monoclinic hafnium(IV) oxide (#14), H–N complex (H_i–N_i), total magnetization (μB): 0 for q = +2, 1 for q = +1, metastable minimum for q = +1
functional: HISS
remark: one charge is never the lowest (negative U); from an extrapolated curve; such barriers missed their lab check, and real ones can be far lower
classical e⁻ capture barrier (CCD curve crossing, q_initial = +2): 0.01 eV
Marcus activation energy for electron capture by the defect in charge state +2: 0.02 eV

gas-phase ligand exchange Si(CH3)3(N(CH3)2) + AlH3 → SiH(CH3)3 + AlH2(N(CH3)2)
functional: CCSD(T)//ωB97X-D3(BJ)
remark: not checked against measurements
298 K reaction enthalpy: -43.7 kJ/mol

aqueous reaction of water with the SiGe model cluster GeH(SiH3)F-SiH3 that breaks the Ge–Si bond, associative pathway in pure water, 3 extra explicit H2O
functional: B3LYP-D4/C-PCM
remark: this method missed its lab check; ωB97M-V's barriers for Ge and SiGe are far above those from measured etch rates
Gibbs free energy rise ΔG (25 °C, between the two barrier-defining points of ωB97M-V): 173.9 kJ/mol

gas-phase dissociative electron attachment e⁻ + PMe2(NHMe) → PMe2⁻ + NHMe
functional: B2GP-PLYP-D3(BJ)//ωB97X-D3(BJ)
remark: not checked against measurements
reaction threshold energy from thermochemistry at 0 K: 2.63 eV

titanium(IV) carbide (TiC) (#225), Si randomly substituted for Ti, defect-to-lattice-site ratio 12.0:100, corresponding to 24% of the titanium positions
functional: DFT (PBEsol)
N(E_F): 0.17 states/(eV atom)

ZrCp2 adsorbed on Si-terminated ZrSi2(021) (axes c < a < b)
functional: optB88-vdW//rev-vdW-DF2
remark: the same calculation in rev-vdW-DF2 missed its lab check
formation energy relative to Zr(s), CH4(g) and H2(g): 7.89 eV

the gas-phase ion-pair formation e⁻ + TiOI2 → TiI2⁺ + O⁻ + e⁻
functional: CCSD(T)//ωB97X-D3(BJ)
remark: not checked against measurements; some of this molecule's thresholds have a large triples correction
reaction threshold energy from thermochemistry at 0 K: 13.19 eV

W single atom + V_Se(top) in free-standing InSe monolayer
functional: r2SCAN+rVV10
remark: this method missed its lab check
E_b at the lowest-energy site, relative to the free atom (positive = bound): 5.64 eV
most favourable site energy per W atom relative to bulk W: 2.72 eV
lowest-energy-site energy with respect to an adatom on the pristine monolayer: -4.42 eV